DFT results

* NiSi₂ (nickel disilicide), (111)-cut slab, thickness ≈ 12 Å, V substituted for the outermost Si: DFT (PBEsol) DOS within ~0.2 eV of E_F 0.627 states/eV per atom, spin polarization near the Fermi level 77.42 %, maximum local spin moment 1.171 μB
* Ta-Al compound TaAl in P6̄m2, no. 187, (112̄0)-oriented surface, 8.8 Å thick film: DFT (PBE) DOS within ~0.2 eV of E_F 0.741 states/eV per atom
* Ni-Au-Bi compound Ni₂AuBi in Fm3̄m, no. 225, (110)-oriented surface, 6.7 Å thick film: DFT (PBEsol) (remark: doubtful) DOS within ~0.2 eV of E_F 0.631 states/eV per atom
* AsNbPTa in Imm2, no. 44: DFT (PBEsol) DOS within ~0.2 eV of E_F 0.173 states/eV per atom
* Al (aluminum), (110)-cut slab, thickness ≈ 10 Å, Cu substituted for the outermost Al: DFT-LDA DOS within ~0.2 eV of E_F 0.316 states/eV per atom
* PtNiSi₂ (platinum nickel silicide) in P4mm, no. 99: WC DOS within ~0.2 eV of E_F 0.249 states/eV per atom, Fermi velocity averaged over the Fermi surface 5.821 10⁵ m/s
* Fe-Pt-Ni compound Fe₃PtNi₂ in C2/m, no. 12, (100)-oriented surface, 7.7 Å thick film: DFT (PBEsol) DOS within ~0.2 eV of E_F 0.931 states/eV per atom, spin polarization near the Fermi level -52.05 %, maximum local spin moment 2.983 μB
* TaPbS₂ (tantalum lead sulfide) in P6₃/mmc, no. 194, (112̄0)-oriented surface, 6.6 Å thick film: DFT-LDA (remark: doubtful) DOS within ~0.2 eV of E_F 0.295 states/eV per atom